At the r2SCAN meta-GGA level, CoCu (P-3m1) shows a formation energy of 0.05 eV/atom.

At the r2SCAN meta-GGA level, AgGa$_2$AsS$_2$ (P6$_3$mc) shows a formation energy of -0.57 eV/atom.